Calculated properties

At the HSE06 + Boltzmann transport with a constant mean free path level, CdY₂Ge₂ [P4/mbm, no. 127] (geometry optimized at the r²SCAN level) (remark: the same calculation in r2SCAN missed its lab check; a component's sign depends on the scattering that is assumed) shows a weak-field ordinary Hall coefficient at 295 K with the magnetic field along the a axis of -2.37 ×10⁻¹⁰ m³/C, an ordinary weak-field Hall coefficient at 295 K with the field along the c axis (negative for electron-like carriers) of 22.0 ×10⁻¹⁰ m³/C and a directional mean of the ordinary Hall coefficient for ω_cτ ≪ 1 at 295 K (R_H < 0 for electrons) of 5.75 ×10⁻¹⁰ m³/C.
According to PBEsol + non-self-consistent spin-orbit coupling, a freestanding 0.9 nm (111) film of Pt [Fm3̄m, no. 225] (number of atomic layers N = 4) has a Fermi-level DOS per atom of 2.11 states/(eV atom).
According to r2SCAN ΔSCF on r2SCAN+rVV10 geometries, a surface Ti atom (bonded to 8 Si, and to Cl of the adsorbate; level with the adsorbate-free surface's top heavy atom; one of 2 alike) beside intact adsorbed SiHCl3 on clean (001)-oriented C54 TiSi₂ surface (areal coverage of 0.64 per square nanometer) (remark: its lab check passed, but had no case like this; the thin slab distorts; the surface is metastable, as it has a lower form; at best metastable, as a reacted form is lower) has a Ti 2p3/2 chemical shift referenced to the substrate's own Ti 2p3/2 line of 0.50 eV, a Ti 2p3/2 CLS in the initial-state approximation, relative to the substrate peak of 0.87 eV and a final-state contribution to the Ti 2p3/2 core-level shift relative to the substrate peak of -0.37 eV.
According to DFT-r2SCAN, an O atom (bonded to 3 In and 1 Zn; 3.19 Å from the defect) at interstitial H (charge +1; as a hydroxyl; nearest metals Ga at 2.5 Å, In at 2.5 Å, In at 2.6 Å, Ga at 2.7 Å and In at 2.8 Å) in amorphous In-Ga-Zn oxide (In:Ga:Zn = 4:2:3) (remark: such values missed their lab check; a learned potential made the glass) has a nuclear quadrupole coupling constant C_Q of ¹⁷O of 2.82 MHz and an asymmetry parameter η of the electric field gradient tensor of 0.75.
At the DFT (LDA) level, polar orthorhombic ZrO₂ (space group Pca2_1) with 3.12% of the cations replaced by La and 3.12% by Ta (fully relaxed, one Zr₃₀LaTaO₆₄ SQS, uniform switching through the tetragonal P4_2/nmc structure) (remark: the same calculation in r2SCAN+rVV10 missed its lab check; real films switch at far lower fields) shows an E_c,int from the path's maximum slope, forward direction of 10.0 MV/cm and an intrinsic coercive field from max. dE/dP along the path, backward switching of 10.2 MV/cm.
According to DFT-r2SCAN, the N_O-Si_Hf complex in monoclinic HfO₂ (charge -1, at a 4-fold site of O, C1 symmetry, atom: the defect's N, with 1 Si, 3 Hf and 4 O as neighbours) has an on-site force constant along the stiffest axis (all other atoms fixed) of 26.4 eV/Å², a second-largest eigenvalue of the single-atom Hessian (all other atoms frozen) of 15.1 eV/Å² and a self-force constant along the softest principal axis with the rest of the lattice frozen of 12.9 eV/Å².
At the DFT-HSE06 level, a missing O atom near the interface of noncrystalline Al₂O₃ with the β-Ga₂O₃(2̄01) surface (3.1 Å into the amorphous Al2O3 from interface 1, total charge 0, reaction: the O vacancy + H2 → 2 H on its cations) (remark: one path at one site in one model; not checked against measurements) shows an energy of the final state with respect to the neutral site plus free H₂ of -0.76 eV.
At the r2SCAN+rVV10 level, the band of the scissor of CH2 bonded to C and N (mixed with the antisymmetric deformation of CH3 bonded to N; the higher in wavenumber of 2 such; one mode per cell) at the reacting site before the step O-H* + O-Hf(NEtMe)3* → (O)2Hf(NEtMe)2* + HNEtMe (earlier: Hf(NEtMe)4 binds at O-H and loses NEtMe as HNEtMe) on amorphous SiO₂ with 4.1 OH/nm² (cell covering 1.5 square nanometres) (remark: one small patch, and a learned potential made the glass) shows a contribution of the assigned motion to the band of 60 %.
At the ωB97M-V//ωB97X-D3(BJ) level, gaseous CF3CCCF2CF2 (remark: not checked against measurements) shows an adiabatic IP of 8.85 eV.
According to HISS, the C_Si-V_Si complex in zinc-blende Si₀.₅Ge₀.₅ (atomically ordered alloy, net magnetization 0 μB/cell (q = 0), 1 μB/cell (q = -1)) (remark: the same atoms are lower as another defect; the spin is unsure; such barriers missed their lab check, and real ones can be far lower) has a Marcus barrier for electron capture in charge state 0 of 0.49 eV and an E_b (Marcus), hole capture, q = -1 of 0.51 eV.
According to HSE06 ΔSCF on r2SCAN geometries, the nearest metal to an H on metal at an O vacancy holding one H (charge +1) in a-In-Ga-O (cation ratio In:Ga = 3:1) (remark: not checked against measurements; a learned potential made the glass; without the cell's charged background, about 0.2 eV higher per unit of positive charge; some sites include a lasting rearrangement of the glass) has an In 3d XPS binding-energy shift from the element's average in the defect-free film (mean over 5 In-occupied sites) of 0.25 eV, a min. ΔBE(In 3d) (5 In sites, vs. mean In BE of the defect-free film) of 0.13 eV and a XPS binding-energy shift of In 3d from the indium average in the defect-free film (highest value among 5 sites where the probed atom is In) of 0.39 eV.
At the r2SCAN-D4//ωB97X-D3(BJ) level, the gas-phase dissociative electron attachment e⁻ + GeMe2F → GeMe2 + F⁻ (remark: not checked against measurements; a structure keeps a stray imaginary mode) shows a thermochemical threshold at 0 K of 1.27 eV.
At the DFT-HSE06 level, Nᵢ diffusion in wurtzite ZnO [P6₃mc, no. 186] (path: the lowest for long-range travel, charge +1) (remark: a rival form or path lies close; the supercell may bias an open shell's anisotropy; not checked against measurements) shows a strain derivative of the migration barrier for biaxial strain in the (001) plane (tensile positive) of 56 meV/%, a min. dE_m/dε over orientations (uniaxial stress ∥ [100], tensile ε > 0) of 1 meV/% and a (∂E_m/∂ε)_max over orientations, uniaxial stress along [100], tension positive of 45 meV/%.
According to DFT-HSE06, Hf-site Co in free-standing 1T-HfS₂ single layer (remark: a hybrid suits the metal reservoir poorly; not checked against measurements) has a formation energy when neutral (from hcp Co and hcp Hf) of 5.59 eV.
At the DFT-r2SCAN level, a Ga atom (bonded to 4 O; 3.39 Å from the defect) at an O vacancy (charge +2; the missing O was bonded to 2 In, 1 Ga and 1 Zn; nearest metals In at 2.4 Å, In at 2.5 Å, Zn at 2.5 Å, Ga at 2.9 Å and Ga at 3.4 Å) in a-InGaZnO₄ model prepared by cooling at 3 K/ps (remark: such values missed their lab check; a learned potential made the glass) shows a ⁷¹Ga QCC (C_Q) of 15.6 MHz and an asymmetry parameter η of the electric field gradient tensor of 0.80.
According to transition-state theory with Eckart tunneling on ωB97M-V//ωB97X-D3(BJ), the gas-phase abstraction Ir(EtCp)(cod) + H → Ir(cyclo[C(CH2CH2)CHCHCHCH])(cod) + H2 (cod: 1,5-cyclooctadiene) (remark: not checked against measurements) has a common logarithm of the high-pressure limiting rate coefficient in cm³ molecule⁻¹ s⁻¹ at 100 °C of -16.1, a common logarithm of the high-pressure limiting rate coefficient in cm³ molecule⁻¹ s⁻¹ at 200 °C of -15.1, a common logarithm of the high-pressure limiting rate coefficient in cm³ molecule⁻¹ s⁻¹ at 300 °C of -14.4 and a common logarithm of the high-pressure limiting rate coefficient in cm³ molecule⁻¹ s⁻¹ at 400 °C of -13.8.
At the RPBE level, Mn on Rh's site in Rh [Fm-3m] (remark: the same calculation in PBEsol missed its lab check) shows a V_rel of -0.7 Å³, a dE_f/dε for biaxial strain in the (111) plane, tension positive of 15 meV/% and a formation energy change per unit tensile strain under [100] uniaxial stress of 4 meV/%.
According to ωB97M-V/SMD//B3LYP-D4, the second intermediate in the aqueous cleavage of the Ti-O bond of Ti(OH)3-OTi(OH)3 (a cluster model of TiO2) by HF2⁻ with NH4⁺ (3 further explicit waters, etchant at 1 mol/L, its parts already together, a path on which the metal first binds the new group; at this point: with the bond whole and a new group other than water on the metal) has a Wiberg bond order between the central Ti and the leaving O of 0.59, a central Ti atomic charge (IAO) of 1.46 e and a q_IAO(leaving O) of -0.74 e.
At the ωB97M-V/SMD//B3LYP-D4 level, aqueous-phase oxidation by peroxyacetic acid of the Si-Si bond in silicon modeled as a SiHF₂-SiH₃ cluster (1 M etchant, +3 explicit H2O, multi-step oxidation) (remark: this method missed its lab check; the change with temperature is unreliable) shows a Gibbs free energy barrier at 80 °C (largest rise from the reactants or any preceding minimum) of 67.1 kJ mol⁻¹ and a log10(k_Eyring/s⁻¹) per bond at 80 °C with 1 mol/L etchant of 2.9.
According to RPBE, theta-Ga₂Cu [P4/mmm, no. 123] (remark: not checked against measurements) has an electron-phonon coupling parameter of 0.468, an a-axis transport EPC constant of 0.489, a λ_tr along the c axis of 0.422 and a logarithmically averaged phonon energy ħω_log of 11.8 meV.
According to DFT-r2SCAN, an O atom (bonded to 3 In at 2.04 to 2.06 Å) in amorphous form of In₂O₃ (non-defective cell, melt-quench realization 3) (remark: such values missed their lab check; a learned potential made the glass) has a nuclear quadrupole coupling constant C_Q of ¹⁷O of 4.89 MHz and an asymmetry parameter η of the electric field gradient tensor of 0.36.
According to DFT-PBEsol, indium grain-boundary diffusion along the CSL Σ5 (210)[001] symmetric tilt boundary in face-centred cubic copper (remark: the same calculation in r2SCAN missed its lab check) has a substitutional indium energy relative to the most stable indium state there of 0.10 eV, an energy of the In–vacancy complex on Cu sites above the most stable In configuration there of 0.00 eV and an interstitial or interstitialcy In defect energy, with the most stable In state there as zero of 0.38 eV.
At the a mean-field microkinetic model on RPBE//rev-vdW-DF2 (worse than guessing on published processes) level, thermal ALD of Mo on Mo(110) from MoHCp(CO)3, then O2, then H2 (doses: 10 Pa for 2 s then 100 Pa for 10 s then 100 Pa for 10 s, with 5 s purges) (remark: this model missed its lab check; the model has no sink for the precursor's carbon, so any that stays limits growth; saturation is unsure, as dense layers rebuild the surface; near this end, growth that counts as self-limited may still rise with the dose) shows a lower limit of the ALD temperature window (scanned from 50 to 400 °C) of 325 °C.
At the ωB97M-V//ωB97X-D3(BJ) level, gaseous InF3 (name: indium trifluoride) shows a F 2p AO contribution to the ionized MO (vertical ionization) of 96 % and a root-mean-square radius of the orbital emptied on vertical ionisation of 2.0 Å.
At the scalar-relativistic r2SCAN level, the isolated neutral Ga–As diatomic system (lowest state identified, atoms colliding head-on, vs. initial relative kinetic energy) (remark: not checked against measurements) shows an apsis of the collision at 1000 eV of 0.581 Å and an apsis of the collision at 3000 eV of 0.4047 Å.
At the B3LYP-D4/C-PCM level, the TS3 structure on the aqueous-phase pathway for Si–O scission of Si(OSiH₃)₂(OH)-OSiH₃ (a molecular model of SiO₂) by the H₂F₃⁻ anion (3 further explicit waters, etchant at 1 mol/L, associative path; at this point: Si-O breaks) shows a Si–O distance to the leaving group of 2.163 Å and an imag. freq. (abs. value) of 78 cm⁻¹.
According to LAK with a full core hole on r2SCAN geometries, an O atom (neighbours Ga at 1.89 Å (which has 5 O), In at 2.16 Å (6 O), In at 2.26 Å (6 O), In at 2.33 Å (6 O)) in amorphous mixed oxide of indium, gallium and zinc in the atomic proportions 10:1:1 (melt-quench model no. 3, without defects, 1 eV smearing, energy calibration from the experimental ZnO peak position) (remark: such values missed their lab check; a learned potential made the glass) has a X-ray absorption onset E_onset at the O K edge (0.25 Mb criterion) of 531.78 eV, a spectral centroid E_c of the oxygen K-edge absorption in the range 528 to 548 eV of 538.63 eV, an O K-edge XANES peak energy (peak 1 of 4) of 534.7 eV, an energy of the 2nd of 4 peaks in the O K-edge XANES of 537.9 eV, a position of the 3rd of 4 oxygen K-edge X-ray absorption peaks of 541.1 eV and an oxygen K-edge absorption peak energy (4th of 4 peaks) of 545.4 eV.
According to LAK on r2SCAN geometries, a Ga atom (neighbours O at 1.88, 1.88, 1.92, 2.07 and 2.21 Å; nearest metal In at 3.17 Å; 2.52 Å from the defect) at interstitial H (charge 0; as H on metal; nearest metals Zn at 1.7 Å, Ga at 2.5 Å, Ga at 2.8 Å, Ga at 2.9 Å and In at 2.9 Å) in amorphous mixed oxide of indium, gallium and zinc in the atomic proportions 1:2:1 (remark: a learned potential made the glass; this form is never the stable one in HSE06) has an integrated s spin density within the atom's PAW sphere of -0.002 electrons, an α minus β p-electron population in the atom's PAW sphere of -0.002 electrons and a d-projected spin population within the atomic PAW sphere of 0.000 electrons.
According to PBEsol + Boltzmann transport with a constant mean free path, IrSrGe₃ [I4mm, no. 107] (geometry optimized at the r²SCAN level) (remark: the same calculation in r2SCAN missed its lab check; the mean Hall coefficient's sign depends on the scattering that is assumed) has a weak-field ordinary Hall coefficient at 295 K with the magnetic field along the a axis of -0.901 ×10⁻¹⁰ m³/C, an ordinary weak-field Hall coefficient at 295 K with the field along the c axis (negative for electron-like carriers) of 1.51 ×10⁻¹⁰ m³/C and a directional mean of the ordinary Hall coefficient for ω_cτ ≪ 1 at 295 K (R_H < 0 for electrons) of -0.099 ×10⁻¹⁰ m³/C.
At the DFT-r2SCAN level, gold impurity atoms dissolved in AlRu [Pm3̄m, no. 221] (Δμ_i ≤ 0 and vacancy E_f ≥ 0 as the only bounds on the rich limits, no limits from other compounds) (remark: this method missed its lab check; this route is in doubt) shows an equilibrium activation energy Q for diffusion via Ru vacancies in the Ru-rich limit, measured from its lowest-energy site of 3.95 eV, an equilibrium activation energy for diffusion by the Al vacancy mechanism, relative to its most stable site (Ru-rich limit) of 6.98 eV, an equilibrium activation energy for diffusion by the Ru vacancy mechanism, relative to its most stable site (Al-rich limit) of 2.52 eV and an equilibrium activation energy Q for diffusion via Al vacancies in the Al-rich limit, measured from its lowest-energy site of 11.24 eV.
At the DFT-r2SCAN level, C_O+F near the a-SiO₂/a-InGaZnO₄ interface (model 2) (2.0 Å into the a-InGaZnO₄ from interface 1) (remark: one site in one model; a metastable level in HSE06; the glass itself may hold the carrier; includes a wider rearrangement of the stack; the same calculation in HSE06 missed its lab check) shows a (+2/+1) charge transition level above the a-InGaZnO₄ VBM of 1.20 eV.
At the r2SCAN+rVV10 level, Mgᵢ in zinc-blende InAs shows a net atomic charge of Mg from Bader analysis, defect charge state +2 of 1.63 e.